Computed values

hexagonal lanthanum oxide [#164], V_{La}-N_{O} associate, charge +1, spin 1/2, on the O site with 4 La at a mean 2.39 Å, about C1 symmetry, nucleus: La with 7 O at 2.36 to 2.67 Å, 3.93 Å from the atom with the most spin
functional: HSE
remark: the isotropic part lacks core polarization
principal ¹³⁹La hyperfine value (smallest in size): 5.24 MHz
principal ¹³⁹La hyperfine value (middle in size): 5.52 MHz
principal ¹³⁹La hyperfine value (largest in size): 10.3 MHz